quartz (SiO2) (P3221, No. 154), substitutional platinum on the silicon site, charge 0, spin 1, about C2 symmetry, nucleus: O with 2 Si at 1.60 to 1.61 Å, 3.99 Å from the atom with the most spin, mean of 2 alike by HSE → principal ¹⁷O hyperfine value (smallest in size) -0.19 MHz, principal ¹⁷O hyperfine value (middle in size) -0.28 MHz, principal ¹⁷O hyperfine value (largest in size) -3.26 MHz, core-polarization part of the isotropic ¹⁷O hyperfine coupling 0.73 MHz
monoclinic HfO2 (P21/c), P on Hf's site, charge 0, spin 1/2, about C1 symmetry, nucleus: O with 3 Hf at 2.06 to 2.16 Å, 2.76 Å from the atom with the most spin by HSE (remark: this charge is never the stable one) → principal ¹⁷O hyperfine value (smallest in size) -10.9 MHz, principal ¹⁷O hyperfine value (middle in size) -11.0 MHz, principal ¹⁷O hyperfine value (largest in size) -23.4 MHz, core-polarization part of the isotropic ¹⁷O hyperfine coupling 2.96 MHz
α-Al2O3 (R-3c, No. 167), defect pair of substitutional nitrogen on the oxygen site and a hydrogen interstitial defect, charge +1, spin 1/2, about C1 symmetry, nucleus: O with 4 Al at 1.87 to 1.99 Å, 2.55 Å from the atom with the most spin by HSE → principal ¹⁷O hyperfine value (smallest in size) -4.31 MHz, principal ¹⁷O hyperfine value (middle in size) -4.40 MHz, principal ¹⁷O hyperfine value (largest in size) -48.3 MHz, core-polarization part of the isotropic ¹⁷O hyperfine coupling 11.9 MHz